First-principles data

When a sheet of WMo2S6 [Cm] (1 layer) is calculated with HSE06@PBE, the ionization energy is 5.99 eV.
When an atomically thin sheet of In3Ga3S2Se4 [#8] (layer count 2) is calculated with HSE06@PBE (remark: doubtful), the ionization energy is 5.86 eV.
We ran PBEsol on the (11-20) surface of YScAlN3 [#156] (9.5 Å slab) and found that its ionization energy is 3.21 eV.
We ran PBE+D3(BJ) on an atomically thin sheet of As2Se3 [#14] (1L) and found that its ionization energy is 5.24 eV.
We ran LDA on a sheet of SiGe3H and found that its ionization energy is 4.42 eV.
When the (0001) surface of ilmenite MgSnO3 (4.7 Å slab) is calculated with LDA, the ionization energy is 5.65 eV.
We ran PBEsol on the (010) surface of baddeleyite (ZrO2) (10.4 Å slab) and found that its ionization energy is 3.60 eV.
We ran PW91 on the (11-20) surface of MgZnO2 [R-3m] (6.0 Å film) and found that its ionization energy is 4.60 eV.